DFT results

Task: estimate the r²SCAN result for Mo2GeSi3 [Amm2].
Answer: calculated band gap Eg 0.0 eV

Q: What does PBEsol give for Ti2TaMo3 [Cmmm] (+2% biaxial strain in the (001) plane)?
A: The calculated band gap Eg is 0.0 eV.